Simulation summary

At the mBJ level, the nickel tungsten oxide NiWO4 (P2/c, monoclinic) (ferromagnetic (001) sheets with alternating magnetization) shows a net moment of 0.00 μB per atom.
According to LDA (VWN), CsCl-type CuZr ((111) biaxial strain, ε∥ = +3%, ε⊥ = 0) has a net moment of 0.00 μB per atom.
At the r²SCAN level, the rubidium iron zirconium oxide RbFeZr2O6 (Amm2, orthorhombic) (remark: not the ground state) shows a net moment of 0.50 μB per atom.
At the PBE level, IrNi3 (Pmm2) shows a net moment of 0.48 μB per atom.
At the PBEsol level, a two-dimensional crystal of chromium telluride CrTe2 (εxx = +1.6%, other strain components zero, x ∥ shortest lattice vector) shows a net moment of 0.79 μB per atom.
According to PBE, FeZrF6 (Fm-3m) has a net moment of 0.50 μB per atom.
At the mBJ level, the calcium nickel tungsten oxide Ca2NiWO6 (I4/m, tetragonal) shows a net moment of 0.20 μB per atom.
According to AM05, ordered W0.5Mo0.5Co3 (P-6m2, hexagonal) has a net moment of 0.18 μB per atom.
According to mBJ, spinel Ni2GeO4 (ferromagnetic (001) sheets with alternating magnetization) has a net moment of 0.00 μB per atom.
According to PBEsol, the scandium bismuth iron oxide ScBi2FeO6 (R3, rhombohedral) (+2.4% [0001] uniaxial strain) has a net moment of 0.50 μB per atom.
According to r²SCAN, intermetallic Ni3Fe (Fm-3m, cubic) has a net moment of 1.20 μB per atom. Experimentally, Fe0.25Ni0.75 (Pm-3m) has a saturation moment per atom of 1.22 μB (single crystal, 300 K, atomically ordered, volume magnetization).
At the LDA level, the niobium molybdenum oxide NbMoO5 (Amm2, orthorhombic) (+2.4% biaxial strain parallel to (001)) shows a net moment of 0.05 μB per atom.
According to PBEsol, Gd2SbO2 (I4/mmm, tetragonal) has a net moment of 2.79 μB per atom.
According to PBEsol, the lanthanum titanium gallium oxide La2TiGaO6 (P4/mmm, tetragonal) (at p = 10 GPa) has a net moment of 0.07 μB per atom.
At the r²SCAN level, intermetallic Co4Ag3Al7 (P3m1, trigonal) shows a net moment of 0.32 μB per atom.
At the r2SCAN+rVV10 level, Nb2Co2CuAg (Pmma) (+4.5% shear strain between [100] and [010]) shows a net moment of 0.68 μB per atom.